Computed values

Formula & Symmetry & Case & Theory & Remark & Result \\
\hline
Au$_2$BaSi & I4$_1$/amd & - & r2SCAN & - & cell parameter a 5.333 Å; cell parameter along the c axis 16.25 Å; density 8.040 g/cm3; average distance from each atom to its closest neighbor 2.724 Å; shortest interatomic distance d$_{min}$ 2.430 Å \\
TiAu9 & C2/m & (010) surface, 8.0 Å film & r2SCAN & - & average distance from each atom to its closest neighbor 2.789 Å; separation of the film's two opposite outermost atomic planes 6.242 Å; shortest interatomic distance d$_{min}$ 2.682 Å \\
CsRbCd$_2$Sb$_2$ & P$\bar{3}$m1 & Sb-site Bi, 1 in 8 & PET-OMat-S (machine-learned potential) & - & substitution energy 0.30 eV \\
SnAu$_3$Sb$_2$ & I4/mmm & Sn-site Mg, 1 in 5 & HSE06 & - & density of states within about 0.4 eV of the Fermi energy 0.352 states/eV per atom \\
Te$_2$SeO$_7$ & Pmn2$_1$ & freestanding sheet, 2 layers & HSE06+D3(BJ) & - & calculated smallest valence-to-conduction band gap at the same k-point 4.758 eV; orientationally averaged effective hole mass (harmonic average) 1.280 m₀ \\
HfBaN$_2$ & P4/nmm & Hf-site Ta, 1 in 8 & r2SCAN & - & cell parameter a 4.126 Å; cell parameter along the c axis 8.354 Å; mean dopant-site bond length (CN = 5) 2.068 Å; lattice volume change on a per-atom basis -0.760 % \\
Ni$_2$IrSb$_6$ & P$\bar{3}$1m & Ni-site Pt, 1 in 6 & r2SCAN & - & cell parameter a 6.706 Å; cell parameter along the c axis 5.069 Å; mean dopant-site bond length (CN = 6) 2.628 Å; lattice volume change on a per-atom basis 1.621 % \\
VGe$_2$O$_6$ & C2/c & (001) surface plane, 5.2 Å film & PBEsol & - & maximum local spin moment 0.000 μB \\
NbBa$_2$N$_3$ & C2/c & neutral N vacancy (site 2 of 4), 24-atom cell, from the pure elements & r2SCAN & - & formation enthalpy 3.70 eV \\
Ga$_2$Ir & P$\bar{6}$2m & - & PBEsol & - & density of states within about 0.2 eV of the Fermi energy 0.309 states/eV per atom; G$_{VRH}$ 56.21 GPa; Young's modulus (Voigt–Reuss–Hill average) 152.4 GPa; elastic stiffness coefficient c$_{11}$ 280.0 GPa; elastic stiffness coefficient c$_{12}$ 167.7 GPa; elastic stiffness coefficient c$_{13}$ 129.9 GPa \\
AuMoZr$_2$ & P4/mmm & - & HSE06 & - & density of states within about 0.4 eV of the Fermi energy 0.621 states/eV per atom \\
Y$_6$AsN$_2$S$_2$ & C2/m & (110) surface plane, 15.9 Å film & HSE06 & - & calculated E$_g$ 0.00 eV \\
Hg$_2$Cd$_2$SSe$_3$ & P3m1 & (11$\bar{2}$0) surface plane, 4.3 Å film & HISS & - & CBM depth below vacuum 3.64 eV \\
Bi$_4$ZnMgSr$_2$ & I$\bar{4}$m2 & (100) surface plane, 6.8 Å film & r2SCAN & - & average distance from each atom to its closest neighbor 3.057 Å; separation of the film's two opposite outermost atomic planes 5.308 Å; shortest interatomic distance d$_{min}$ 2.706 Å \\
Bi$_2$Pt$_3$Se$_2$ & I2$_1$3 & Pt-site Pd, 1 in 12 & TM & doubtful: it includes the strain energy of another functional's geometry & substitution energy -0.28 eV \\
PbCd5S2Se4 & Cm & neutral S vacancy (3-fold site), 36-atom cell, from the pure elements & r2SCAN & - & formation enthalpy 2.50 eV \\